Computed values

Formula & Case & Theory & Remark & Result \\
\hline
2D heterojunction of monolayer MoSe2 and polar α-In2Se3-structured monolayer Ga2Se3 & 2×2 on √3×√3 cells, rotated by 30°, the polar layer strained to fit, as the polar layer's dipole switches from away from MoSe2 to toward it & HSE06-D3(BJ) on r²SCAN+rVV10 geometries & not checked against measurements & total-energy change per area, ΔE_tot/A 1.43 meV Å⁻²; electrostatic potential step change, top minus bottom vacuum 2.522 V \\
2D heterojunction of monolayer PtSe2 and polar α-In2Se3-structured monolayer Ga2S3 & 1×1-on-1×1 interface, polar layer strained to the common lattice, its dipole toward PtSe2 relative to its dipole pointing away & HSE06-D3(BJ) on r²SCAN+rVV10 geometries & not checked against measurements & total-energy change per area, ΔE_tot/A 1.79 meV Å⁻²; electrostatic potential step change, top minus bottom vacuum 3.070 V \\
2D heterojunction of monolayer SnSe2 and polar α-In2Se3-structured monolayer In2S3 & 1×1-on-1×1 interface, polar layer strained to the common lattice, its dipole toward SnSe2 relative to its dipole pointing away & optB86b-vdW & not checked against measurements & total-energy change per area, ΔE_tot/A 0.90 meV Å⁻²; electrostatic potential step change, top minus bottom vacuum 2.789 V; change in the atom-averaged electrostatic potential difference V(SnSe2) − V(polar layer) 1.340 V \\
2D heterojunction of monolayer GaS and polar α-In2Se3-structured monolayer Ga2S3 & 1×1-on-1×1 interface, polar layer strained to the common lattice, its dipole toward GaS relative to its dipole pointing away & HSE06-D3(BJ) on r²SCAN+rVV10 geometries & not checked against measurements & total-energy change per area, ΔE_tot/A 0.57 meV Å⁻²; electrostatic potential step change, top minus bottom vacuum 3.335 V \\
monolayer H-MoTe2 on a polar monolayer of α-In2Se3-type Ga2S3 & 1×1 on 1×1 cells, the polar layer strained to fit, as the polar layer's dipole switches from away from H-MoTe2 to toward it & HSE06-D3(BJ) on r²SCAN+rVV10 geometries & not checked against measurements & total-energy change per area, ΔE_tot/A 1.95 meV Å⁻²; electrostatic potential step change, top minus bottom vacuum 3.305 V \\
monolayer H-WTe2 on a polar monolayer of α-In2Se3 & 2×2 on √3×√3 cells, rotated by 30°, the polar layer strained to fit, as the polar layer's dipole switches from away from H-WTe2 to toward it & optB86b-vdW & not checked against measurements; rough, as the gap is nearly or fully closed & total-energy change per area, ΔE_tot/A 1.94 meV Å⁻²; electrostatic potential step change, top minus bottom vacuum 1.863 V; change in the valence band offset (H-WTe2's edge minus the polar layer's) -0.787 eV; change in the conduction band offset (H-WTe2's edge minus the polar layer's) -0.751 eV; change in the mean electrostatic potential at H-WTe2's atoms relative to the polar layer's 0.759 V \\
1L-MoS2 on polar 1L-CuGaP2Se6 & 2×2-on-1×1 interface, polar layer strained to the common lattice, its dipole toward MoS2 relative to its dipole pointing away & rev-vdW-DF2 & not checked against measurements & total-energy change per area, ΔE_tot/A -1.66 meV Å⁻²; electrostatic potential step change, top minus bottom vacuum 0.573 V; shift of the MoS2 conduction band minimum relative to that of the polar layer -0.296 eV; change in the atom-averaged electrostatic potential difference V(MoS2) − V(polar layer) 0.244 V \\